- zincblende SiC, substitutional Mg impurity at the Si site (Mg(Si)), 1 of 27 replaced: PBEsol+D3(BJ) (remark: doubtful: it includes the strain energy of another functional's geometry) substitution energy 4.51 eV